HSE06 predicts that a Si dangling bond (backed by three Si, a centre of the Pb family) near the interface of SiO2/Si(001) interface (model 2) (1.1 Å into the Si from interface 1, total charge +1, reaction: Si-H → bare Si + H in a nearby bond) (remark: one path at one site in one model; this method missed its lab check) has a transition-state total energy relative to the neutral passivated site plus a hole at the Si valence-band top of 2.34 eV and a final-state energy relative to the neutral passivated site and a hole at the Si valence-band maximum of 1.61 eV.